We ran WC on the (110) surface of TiRuTe (F-43m) (10.7 Å film) (remark: doubtful: it includes the strain energy of another functional's geometry) and found that its surface energy is 1.49 J/m².